First-principles data

1. C5H5FBrN (P21/m), at 3 GPa: r2SCAN+D4 mh* (harmonic average over directions) 1.831 m_e
2. Cd₂Cu₃AsO₆ (C2/m, #12): r2SCAN meta-GGA ρ_calc 6.243 g cm⁻³, ⟨dNN⟩ 1.911 angstrom, lattice parameter a 5.595 angstrom, b lattice parameter 9.837 angstrom, c 6.034 angstrom, β (conventional cell) 110.1 deg
3. V₂Lu (P6/mmm, #191): HSE06 hybrid DFT electronic density of states near the Fermi level (within about 0.2 eV) 0.568 states/eV per atom, mean magnitude of the group velocity on the Fermi surface 4.424 10⁵ m/s
4. ScGaN₂ (P-3m1, #164): rev-vdW-DF2 elastic stiffness c33 262.0 GPa, elastic stiffness c44 127.5 GPa, ν_VRH 0.317, polycrystalline longitudinal elastic wave velocity vl 7.357 km s⁻¹, vt (polycrystal) 3.808 km s⁻¹, Debye temperature from elastic wave velocities 549.9 K
5. CsRbMgPb (Ama2): HSE06 hybrid DFT calculated energy gap 0.2 eV
6. C₆H₆S₆ (P2₁/c, #14): r2SCAN+D4 electron band mass 1.52 m_e
7. CsCl-type CaHg (Pm-3m): r2SCAN meta-GGA electronic density of states near the Fermi level (within about 0.2 eV) 0.524 states/eV per atom, mean magnitude of the group velocity on the Fermi surface 8.715 10⁵ m/s, Voigt–Reuss–Hill shear modulus 23.60 GPa, Hill Young's modulus EH 59.63 GPa, elastic stiffness c11 63.40 GPa, elastic stiffness c12 31.20 GPa
8. radium oxide (P6₃/mmc, #194): DFT (PBEsol) calculated energy gap 2.0 eV
9. BaCu2Al (R-3m): HSE06 hybrid DFT calculated energy gap 0.0 eV
10. FeMn₃Ti₄ (I4/mmm, #139): MS-B86bl electronic density of states near the Fermi level (within about 0.4 eV) 1.099 states/eV per atom
11. SnPb₅Te₆ (C2/m, #12): WC enthalpy of formation -0.4 eV atom⁻¹
12. Mn₂ScP₂ (I4/mmm, #139): SevenNet-l3i5 (machine-learned potential) (remark: doubtful: it relaxed to a cell whose proportions differ from the given one's by over 8%) lowest ω_opt(Γ) (< 0 if imaginary) 146.1 cm^-1
13. MgMoF6 (P-31c): mBEEF (remark: doubtful: it includes the strain energy of another functional's geometry) enthalpy of formation -3.1 eV atom⁻¹
14. GeSi₅N₈ (F-43m, #216): HSE06@PBE calculated energy gap 4.8 eV
15. NbS2, sheet, +2% uniaxial strain in its plane, at right angles to a shortest lattice vector, other dimensions held: MS2 work function φ 5.4 eV
16. Ga₆InP₅As₂ (R3m, #160): MACE-MPA-0 (machine-learned potential) cell volume per atom 22 Å3/atom
17. Y₄P₃Bi (Cmmm, #65): PET-OMat-S (machine-learned potential) bulk modulus K 73 GPa
18. A15 triniobium aluminide (Pm-3n, #223), uniaxial [001] strain of -1.5%: PET-MAD-S 1.6 (machine-learned potential) cell volume per atom 17 Å3/atom
19. CrB-type manganese monoboride: DFT (PBEsol) maximum first-shell bond length around manganese 2.172 angstrom
20. Rh₂Ir₂ZrSc₃ (P4mm, #99): r2SCAN meta-GGA electronic density of states near the Fermi level (within about 0.2 eV) 0.446 states/eV per atom
21. PtSnZrTe₆ (Cm, #8), constrained to the TiSnPtTe₆ lattice: HSE06 hybrid DFT calculated energy gap 0.5 eV
22. Nb5W4Co (P4/mmm): DFT (PBEsol) (remark: not the ground state; doubtful) cell volume per atom 16 Å3/atom
23. AlGaBP₃ (Cm, #8): LDA (VWN) calculated Eg (direct) 1.078 eV
24. Re₂Ta₂STe₇ (P3m1, #156), constrained to the V₂Re₂STe₇ lattice: r2SCAN meta-GGA electronic density of states near the Fermi level (within about 0.4 eV) 0.493 states/eV per atom, spin polarisation near the Fermi level 14.92 %, maximum atom-resolved spin moment 0.799 Bohr magnetons
25. AuAgCaGeS₄ (C2, #5): DFT (PBEsol) enthalpy of formation -0.7 eV atom⁻¹
26. MgGeZnSe3 (P3m1), at 1 GPa: r2SCAN meta-GGA cell volume per atom 20 Å3/atom
27. anti-Ruddlesden–Popper Ca₄As₂O (I4/mmm, #139), ε_biax = +0.75% in the (100) plane: r2SCAN meta-GGA mh* (harmonic average over directions) 0.406 m_e, strain energy per atom 1.062 meV per atom, average in-plane stress (σxx + σyy)/2 (tensile > 0) 1.085 GPa
28. In₄NSb₃ (I222, #23), 8 GPa: MS-PBEl (remark: doubtful: the k-mesh, or the interpolation on it, may be too coarse) electronic density of states near the Fermi level (within about 0.2 eV) 0.441 states/eV per atom
29. Hf3S (P6322): DFT-LDA lowest ω_opt(Γ) (< 0 if imaginary) 43.80 cm^-1
30. CuMo₂Al₃ (P4/mmm, #123): PBEsol+SOC cell volume per atom 15 Å3/atom
31. TiRbBr₃ (P6₃/mmc, #194): DFT-LDA total magnetic moment per atom 0.2 μ_B/atom
32. CrLi₂RbO₄ (I-42m, #121), alternating spin-up and spin-down (110) planes: vdW-DF-cx (remark: doubtful: it includes the strain energy of another functional's geometry) energy referenced to the state obtained from a ferromagnetic (FM) initial guess -0.39 meV per Cr atom